First-principles data

Bi$_2$Se$_3$O$_{10}$(110)/calcium fluoride (111) interface by r2SCAN+rVV10 with HSE06 band edges -> band offset VBM(Bi$_2$Se$_3$O$_{10}$) − VBM(CaF$_2$) 2.13 eV, band offset CBM(Bi$_2$Se$_3$O$_{10}$) − CBM(CaF$_2$) -2.67 eV
Pm-3m SrTiO3(110) on F-43m BeS(110) by r2SCAN+rVV10 with HSE06 band edges -> band offset VBM(SrTiO$_3$) − VBM(BeS) -1.67 eV, band offset CBM(SrTiO$_3$) − CBM(BeS) -2.42 eV